First-principles data

Neutral antisite Li on the Fe sublattice in LiAc2FeO6 (Fm-3m) (40 atoms/cell) was studied in HISS (remark: not the ground state; doubtful), where its theoretical largest eigenvalue gap in the neighborhood of the Fermi level equals 1.179 eV.
The (001) surface of Pt4Sn (Imma) (7.3 Å film) was studied in GGA-PBEsol, where its surface formation energy equals 1.83 J m⁻².
RuRhCr2P4 (Pm) was studied in GGA-PBEsol (remark: not the ground state), where its theoretical E_g equals 0.00 eV.
A slab model of the (10-10) surface of Hf2ZnC (thickness ≈ 8 Å, indices referred to the ordered cell, Sn substituted for the outermost Zn) was studied in r²SCAN (remark: doubtful), where its N(E) within ~0.2 eV of E_F equals 0.436 states/eV per atom.
Within GGA-PBEsol, the (001) face of Zn2WO4 (C2/c) (t_film = 10.8 Å) (remark: doubtful: the cells may differ in a second way, such as a distortion that only some of them made, so their differences needn't come from the stated change) is found to have an E_vac − E_CBM of 3.56 eV.
Ir2CoPt (R3m) was studied in MACE-MPA-0 (machine-learned potential), where its frequency of the lowest Γ-point optical mode (negative values denote imaginary frequencies) equals 61.60 cm-1.
A neutral Zn monovacancy (site 1 of 6) in Zn6SeTe5 (Pm) (24-atom supercell, elemental reference states) was studied in HSE (remark: doubtful: it includes the strain energy of another functional's geometry), where its energy of formation equals 3.39 eV.
MnFe2Co2 (C2/m) was studied in N12 (remark: doubtful), where its net magnetic moment μ equals 0.93 μB/atom.
Within r²SCAN, a neutral Nb monovacancy (site 2 of 2) in Ti4Nb3N7 (C2/m) (42-atom supercell, elemental reference states) is found to have an energy of formation of 1.09 eV.
Ge14Sb2Se19 (P1) (middle pair) was studied in BEEF-vdW, where its N(E) within ~0.4 eV of E_F equals 0.439 states/eV per atom.
ullmannite-type IrSbS was studied in PBE0, where its theoretical E_g equals 2.86 eV.
The (10-10) face of CaSbF6 (R-3) (t_film = 8.7 Å) was studied in GGA-PBEsol, where its E_vac − E_F equals 6.01 eV.
Within HSE, neutral antisite In on the Pd sublattice (next to 6 In and 3 U) in UPdIn (P31m) (27 atoms/cell) is found to have a N(E) within ~0.4 eV of E_F of 0.408 states/eV per atom, a spin polarization near the Fermi level of 10.84 %, a total spin moment per cell of 22.48 μB and a largest atomic spin magnetic moment of 2.204 μB.
A (100) film of VRh2 (about 10 Å thick, with Pt for the outermost Rh) was studied in r²SCAN, where its E_vac − E_F equals 4.75 eV.
Within GGA-PBEsol, ordered BaMgAuSi1.5Ge0.5 (C2) (remark: doubtful: it relaxed to a cell whose proportions differ from the given one's by over 8%) is found to have a N(E) within ~0.4 eV of E_F of 0.285 states/eV per atom and an energy of mixing ΔE_mix (reference states: BaMgAuSi2 and BaMgAuGe2, both in space group I-4m2) of -0.825 meV/atom.
Within r²SCAN, the (110) face of Sr3BeN2O (P4/mmm) (t_film = 13.2 Å) is found to have a theoretical direct gap E_g,dir of 1.367 eV.
Pd at the Ag position in ScAgGa (P-6m2) (8.33% Pd substitution) was studied in r²SCAN, where its N(E) within ~0.4 eV of E_F equals 0.553 states/eV per atom.
SrCuGa2Al (I-4m2) was studied in WC, where its N(E) within ~0.2 eV of E_F equals 0.353 states/eV per atom.
The (110) face of W5Ir4Ni (P4/mmm) (t_film = 7.7 Å) was studied in HSE (remark: doubtful: it includes the strain energy of another functional's geometry), where its surface formation energy equals 3.63 J m⁻².
WCo2Ni (I4/mmm) was studied in TM, where its theoretical E_g equals 0.00 eV.
Within PBEsol+DMFT, a neutral He interstitial in VBr2 (P-3m1) (27-atom cell) (remark: not the ground state) is found to have a maximum dynamically screened moment of a d shell in the paramagnetic state of 2.991 μB and a largest instantaneous d-shell moment m_inst of 3.076 μB.
Na at the Au position in A15 V3Au (substituted fraction x = 1/8) was studied in M11-L, where its N(E) within ~0.4 eV of E_F equals 1.353 states/eV per atom.
Within PET-OMat-S (machine-learned potential), Ti2TaCo3 (Imma) (remark: without LO-TO splitting) is found to have a highest phonon wavenumber at q = 0 (without LO–TO splitting) of 299 cm-1.
Within HISS, SrMo6S8 (R-3) is found to have a N(E) within ~0.4 eV of E_F of 0.345 states/eV per atom.